First-principles data

HSE06 run on FeSb2 (iron diantimonide) (space group I4/mcm) finished: lowest zone-centre optic mode frequency (negative when imaginary) = 29.34 cm^-1
SevenNet-l3i5 (machine-learned potential) run on As1 Ba1 Mn1 Ni1 Sb1 (space group C222_1) finished: Debye characteristic temperature from elastic data = 191.7 K
PET-MAD-S 1.6 (machine-learned potential) run on double perovskite Ba2ScTaO6 (space group Fm-3m) finished: lowest zone-centre optic mode frequency (negative when imaginary) = 102.6 cm^-1
LAK run on B2 C1 Cu1 Ni1 Y1 (space group I-4m2) finished: volume = 11.5 Å³ per atom
PBEsol run on Ga2 Pd2 Y1 Zn1 (space group P-3m1) finished: (ρλ)_ab = 10.76 10⁻¹⁶ Ω m², (ρλ)_c = 16.98 10⁻¹⁶ Ω m², Poisson's ratio (Voigt–Reuss–Hill average) = 0.389, aggregate compressional wave velocity V_P = 4.152 km s⁻¹, aggregate shear-wave velocity V_S = 1.769 km s⁻¹, Debye characteristic temperature from elastic data = 230.9 K
PBEsol+DMFT run on FeGe2 (iron digermanide) (space group P4_2/mnm) finished: max. long-lived d moment (PM state) = 0.093 Bohr magnetons, largest instantaneous d-shell moment m_inst = 1.638 Bohr magnetons, ratio of the quasiparticle effective mass to the band mass = 1.264
HSE12+SOC run on Si3 Ta1 Ti2 (space group P2/m) finished: average DOS within approximately ±0.2 eV of the Fermi level = 0.468 states/eV per atom
PET-OMat-S (machine-learned potential) run on Al3 Fe1 Ta1 Zr1 (space group R3m) finished: formation energy = -0.38 eV atom⁻¹
SevenNet-l3i5+D3(BJ) (machine-learned potential) run on S6 Se1 Sn4 Te1 (space group P1) finished: G_H = 11.51 GPa, aggregate Young's modulus Y (VRH) = 30.11 GPa, highest zone-center phonon frequency of the computed cell = 306.3 cm^-1, Poisson's ratio (Voigt–Reuss–Hill average) = 0.308
optPBE-vdW run on HfZr2TiO8 (space group P-42m), -0.5% biaxial strain in the (100) plane finished: strain energy per atom = 0.767 meV/atom, mean in-plane normal stress in the tension-positive convention = -2.047 GPa
r2SCAN run on fergusonite lutetium tantalate (space group C2/c), -0.5% uniaxial strain along [001] (remark: without LO-TO splitting) finished: highest-frequency Γ mode without LO–TO splitting = 827 cm^-1
PBEsol run on ordered PbGe0.25Sn0.75 (space group Cmm2), +1.2% uniaxial strain along [001] finished: computed bandgap energy = 0.00 eV
PBEsol run on Al1 Au2 Sn1 Sr1 (space group Imm2) finished: volume = 22.7 Å³ per atom
OFR2 run on Rh7 W1 (space group Fm-3m) finished: computed bandgap energy = 0.00 eV
LDA run on F (space group R-3m), at 1 GPa (remark: doubtful: the pseudopotential, basis or grid may have caused an error) finished: computed E_g (direct) = 1.804 eV
r2SCAN run on K1 Lu1 Te2 (space group R-3m) finished: electron effective mass m* = 0.46 m_e